| Crystal | Symmetry | Method | Result |
|---|---|---|---|
| orthorhombic Sc6Co5Ni | Cmmm, #65 | r²SCAN | states at the Fermi level 0.35 per eV per atom |
| Sr3Ca5Mn8O24 | P4/mmm | r2SCAN+U | magnetic moment 0.00 μB/atom |
| MgFeSiO4 olivine | - | r2SCAN+U | formation energy -2.68 eV/atom |
| tetragonal Sr5Au3 | I4/mcm, #140 | r²SCAN | states at the Fermi level 0.56 per eV per atom |
| tetragonal LaGdCu2O2Se2 | P4mm, #99 | r²SCAN | distance to the next valence band of its spin 0.00 eV |
| monoclinic KAu2F7 | C2/c, #15 | r²SCAN | field gradient Vzz (K) 1.21 ×10²¹ V/m²; field gradient's asymmetry (K) 0.30; quadrupole coupling size (K) 1.77 MHz; highest NQR line (K) 0.899 MHz |
| orthorhombic Sc2Ni2Si | Immm, #71 | r²SCAN | nearest neighbours (Ni–Si) 2.34 Å; nearest neighbours (Sc–Ni) 2.70 Å |
| rhombohedral Y2CTe | R-3m, #166 | r²SCAN | states at Fermi level with spin-orbit coupling 0.08 per eV per atom |
| monoclinic Ni2S | C2/c, #15 | r²SCAN | interband ε2 (0.5 eV) 39; interband ε2 (0.75 eV) 33; interband ε2 (1 eV) 30; interband ε2 (1.25 eV) 25; interband ε2 (1.5 eV) 20; interband ε2 (2 eV) 21 |
| hexagonal Y3NiPt2Sn3 | P-62m, #189 | r²SCAN | field gradient Vzz (Y) 4.47 ×10²¹ V/m²; field gradient's asymmetry (Y) 0.58; field gradient Vzz (Ni) 2.68 ×10²¹ V/m²; field gradient's asymmetry (Ni) 0.00; quadrupole coupling size (Ni) 10.5 MHz; highest NQR line (Ni) 5.26 MHz |
| BaLa2Ru | R-3m | r²SCAN | electrons per atom (filled shells, Ru 4d) 7.5; band centre from the Fermi level (filled shells, Ru 4d) -1.78 eV |
| tetragonal Y2AuZn7 | P-4m2, #115 | r²SCAN | absorption of a small sphere in water (400 to 700 nm) 28 μm²/μm³; absorption of a small sphere in water (700 to 1350 nm) 3.1 μm²/μm³ |
| SrSn4Se5 | Immm | r2SCAN+rVV10 | field gradient Vzz (Sr) -2.28 ×10²¹ V/m²; field gradient's asymmetry (Sr) 0.40; quadrupole coupling size (Sr) 16.8 MHz; highest NQR line (Sr) 2.76 MHz |
| orthorhombic Sr4IrZn3 | Pmm2, #25 | r²SCAN | theoretical band gap with spin-orbit coupling 0.00 eV |
| tetragonal Zr3Ru2Cu | P4/mmm, #123 | r²SCAN | elastic constant (C11) 292 GPa; elastic constant (C12) 111 GPa; elastic constant (C13) 110 GPa; elastic constant (C33) 241 GPa; elastic constant (C44) 63.0 GPa; elastic constant (C66) 57.3 GPa |
| rhombohedral Na3Nd3ZrSe8 | R-3m, #166 | r2SCAN+rVV10 | volume 27.7 Å³/atom |